DFT results

r2SCAN on HSE06 geometries gives the B-Se pair (B_Si–Se_Si) in Si (charge 0, spin 1/2, about Cs symmetry, nucleus: Se with 1 B at 2.38 Å and 3 Si at 2.51 to 2.54 Å, part of the defect, 2.53 Å from the atom with the most spin) (remark: probably depends on the cell's size) a net spin on the atom (in its Voronoi cell) of 0.013 electrons. PBEsol on HSE06 geometries gives an interstitial Ag atom (Ag_i) in β-Si3N4 (P6_3/m, hexagonal) (charge 0, spin 1/2, about C3h symmetry, nucleus: Si with 4 N at 1.73 to 1.74 Å, 6.05 Å from the atom with the most spin, mean of 6 alike) a net spin on the atom (in its Voronoi cell) of 0.001 electrons.